rhombohedral C4 Nb3 P2 Ta3 (space group #155) by LDA (remark: doubtful: it includes the strain energy of another functional's geometry) -> enthalpy of mixing ΔH_mix from the P-6m2 end members TaNbC2 and TaNbP2 229.4 meV atom⁻¹